Calculated properties

amorphous Si3N4 surface with 4.3 NH2 nm⁻² and 4.3 NH nm⁻², reaction N-H* + HfCl4 → N-HfCl3* + HCl at a full inhibitor layer of acetylacetone (enol) (bound by Hacac + NH2* → C5H7O2* + NH3; 3.4 per nm²), slab cell with a surface area of 1.16 nm² by r²SCAN+rVV10 (remark: an unconfirmed saddle; one patch of a glass that a learned potential made; the slab has a lower form) → reacting Hf-N distance at the transition state 2.12 Å, reacting N-H distance at the transition state (shorter of two) 2.36 Å, reacting N-H distance at the transition state (longer of two) 5.83 Å, reacting Hf-Cl distance at the transition state 3.97 Å, reacting H-Cl distance at the transition state 1.30 Å
clean copper (111) surface, reaction HfCp(NMe2)3 → Hf(C5H5)(NMe2)2* + NMe2* (HfCp(NMe2)3 = (cyclopentadienyl)tris(dimethylamido)hafnium) at a full inhibitor layer of hexafluoroacetylacetone (enol) (bound by Hhfac → C5HO2F6* + ½ H2; 2.7 per nm²), less one molecule per cell,, slab cell with a surface area of 1.48 nm² by r²SCAN+rVV10 (remark: an unconfirmed saddle; the inhibitors move aside, over an unknown barrier) → reacting Hf-N distance at the transition state 3.17 Å, reacting N-Cu distance at the transition state 1.95 Å
bare Ru(0001), reaction Hf(NEtMe)4 → Hf(NEtMe)3* + NEtMe* (Hf(NEtMe)4 = tetrakis(ethylmethylamido)hafnium) at a full inhibitor layer of pyridine (bound by pyridine → pyridine*; 2.5 per nm²), 1.57 nm² cell by r²SCAN+rVV10 (remark: an unconfirmed saddle; the inhibitors move aside, over an unknown barrier) → reacting Hf-N distance at the transition state 3.08 Å, reacting N-Ru distance at the transition state 2.12 Å
clean tungsten (110) surface, reaction Hf(NMe2)4 → Hf(NMe2)3* + NMe2* (Hf(NMe2)4 = tetrakis(dimethylamido)hafnium) at a full inhibitor layer of trimethoxy(phenyl)silane (bound by SiPh(OMe)3 → SiC9H13O3* + ½ H2; 1.3 per nm²), slab cell with a surface area of 1.48 nm² by r²SCAN+rVV10 → reacting Hf-N distance at the transition state 3.18 Å, reacting Hf-W distance at the transition state 3.92 Å, reacting N-W distance at the transition state 2.15 Å